Calculated properties

According to rev-vdW-DF2//r2SCAN+rVV10, the reaction Li* + F* + CH3COOH(g) → Li vacancy + Li(CH3COO)(g) + HF(g) at a top Li atom (originally bonded to 5 F) on LiF(100) slab (in-plane supercell area: 1.18 nm2) (remark: r2SCAN+rVV10 missed its lab check on which materials etch) has a total reaction energy per atom removed of 3.47 eV.

At the HSE06-D3(BJ)//r2SCAN+rVV10 level, the reaction Sc* + 3 F* + 2 CH3CN(g) → Sc vacancy + ScF3(CH3CN)2(g) at a top Sc atom (originally bonded to 5 F) on fivefold-coordinated site on ScF3(100) (in-plane supercell area: 1.62 nm2) (remark: not checked against measurements; includes a rearrangement of the surface; the vacancy's form may be peculiar to r2SCAN+rVV10) shows a total reaction energy per atom removed of 3.94 eV.

According to HSE06-D3(BJ)//r2SCAN+rVV10, the reaction Sn* + 4 F* + 3 iPrOH(g) → Sn vacancy + SnF(OiPr)3(g) + 3 HF(g) at a top Sn atom (originally bonded to 5 O and 1 F) on SnO2(110) (rutile, fluorinated, F coverage 9.3 nm⁻²) (in-plane supercell area: 1.29 nm2) (remark: r2SCAN+rVV10 missed its lab check on which materials etch; sensitive to the slab's thickness) has a total reaction energy per atom removed of 6.30 eV.

At the RPBE//r2SCAN+rVV10 level, the reaction Ni* + 2 F* + 2 H(Me2amd)(g) → Ni vacancy + Ni(Me2amd)2(g) + 2 HF(g) (Me2amd = N,N'-dimethylacetamidinate) at a top Ni atom (originally bonded to 5 F) on NiF2(110) (1.20 nm² cell) (remark: r2SCAN+rVV10 missed its lab check on which materials etch) shows a total reaction energy per atom removed of 2.11 eV.

According to ωB97M-V//r2SCAN+rVV10, the etch reaction SnF4(s) + 3 NH3(g) → SnF(NH2)3(g) + 3 HF(g) of SnF4 bulk (space group I4/mmm) (remark: only r2SCAN+rVV10 has a lab check's verdict) has a total reaction energy per atom removed of 3.24 eV.

At the rev-vdW-DF2//r2SCAN+rVV10 level, the reaction Si* + 4 CH3SH(g) → Si vacancy holding 4 H + Si(SCH3)4(g) at a top Si atom (originally bonded to 4 O) on amorphous SiO2 containing 1.4 free OH per nm² (in-plane supercell area: 1.45 nm2) (remark: r2SCAN+rVV10 missed its lab check on which materials etch; a state may be metastable; another Si also takes a fifth neighbour, which the equation doesn't show; one patch of a glass that a learned potential made; the site is in a strained three-membered ring; the surface is metastable, as it has a lower form) shows a total reaction energy per atom removed of -0.82 eV.

According to rev-vdW-DF2//r2SCAN+rVV10, the reaction Y* + 3 Htfac(g) → Y vacancy holding 3 H + Y(tfac)3(g) (tfac = trifluoroacetylacetonate) at a top Y atom (originally bonded to 5 O) on bare (111) facet of bixbyite-structured Y2O3 (in-plane supercell area: 1.94 nm2) (remark: r2SCAN+rVV10 missed its lab check on which materials etch) has a total reaction energy per atom removed of -1.63 eV.

At the r2SCAN+rVV10 level, the etch reaction CoO(s) + 2 HCl(g) + pyridine(g) → CoCl2(py)(g) + H2O(g) (py = pyridine) of CoO bulk (space group Fm-3m) shows a total reaction energy per atom removed of -0.67 eV.

According to ωB97M-V//r2SCAN+rVV10, the reaction Mn* + 2 Cl* + HBr(g) → Mn vacancy + MnClBr(g) + HCl(g) at a top Mn atom (originally bonded to 5 Cl) on MnCl2(10-14) (1.58 nm² cell) (remark: r2SCAN+rVV10 missed its lab check on which materials etch) has a total reaction energy per atom removed of 2.97 eV.

According to HSE06-D3(BJ)//r2SCAN+rVV10, the etch reaction AlF3(s) + 2 H2O(g) → AlF(OH)2(g) + 2 HF(g) of AlF3 bulk (space group R-3c) (remark: only r2SCAN+rVV10 has a lab check's verdict) has a total reaction energy per atom removed of 4.03 eV.

At the HSE06-D3(BJ)//r2SCAN+rVV10 level, the reaction Cd* + 2 F* + 2 SiCl4(g) → Cd vacancy + CdCl2(g) + 2 SiFCl3(g) at a top Cd atom (originally bonded to 7 F) on CdF2(111) slab (in-plane supercell area: 1.50 nm2) (remark: r2SCAN+rVV10 missed its lab check on which materials etch) shows a total reaction energy per atom removed of 1.51 eV.

According to RPBE//r2SCAN+rVV10, the reaction Ga* + 3 F* + 3 Sn(acac)2(g) → Ga vacancy + Ga(acac)3(g) + 3 SnF(acac)(g) at a top Ga atom (originally bonded to 6 F) on sixfold-coordinated site on GaF3(01-12) (in-plane supercell area: 2.01 nm2) (remark: r2SCAN+rVV10 missed its lab check on which materials etch) has a total reaction energy per atom removed of 0.20 eV.

At the r2SCAN+rVV10 level, the reaction Zr* + 4 Htfac(g) → Zr vacancy holding 4 H + Zr(tfac)4(g) (tfac = trifluoroacetylacetonate) at a top Zr atom (originally bonded to 6 O) on pristine monoclinic ZrO2(-111) (in-plane supercell area: 1.33 nm2) (remark: this method missed its lab check on which materials etch) shows a total reaction energy per atom removed of -2.75 eV.

According to ωB97M-V//r2SCAN+rVV10, the reaction Fe* + 3 HCOOH(g) → Fe vacancy holding 3 H + Fe(HCOO)3(g) at a top Fe atom (originally bonded to 5 O) on adsorbate-free α-Fe2O3(01-12) (in-plane supercell area: 1.35 nm2) (remark: r2SCAN+rVV10 missed its lab check on which materials etch; the last uptake includes an O atom's return to its site) has a total reaction energy per atom removed of -1.00 eV.

At the rev-vdW-DF2//r2SCAN+rVV10 level, the reaction Pd* + 2 Cl* + HBr(g) → Pd vacancy + PdClBr(g) + HCl(g) at a top Pd atom (originally bonded to 4 Cl) on α-PdCl2(110) (in-plane supercell area: 1.55 nm2) (remark: r2SCAN+rVV10 missed its lab check on which materials etch; another spin state is close in energy) shows a total reaction energy per atom removed of 4.33 eV.

At the rev-vdW-DF2//r2SCAN+rVV10 level, the etch reaction CrF3(s) + 2 CH4(g) → CrF(CH3)2(g) + 2 HF(g) of CrF3 bulk (space group R-3c) (remark: only r2SCAN+rVV10 has a lab check's verdict) shows a total reaction energy per atom removed of 5.86 eV.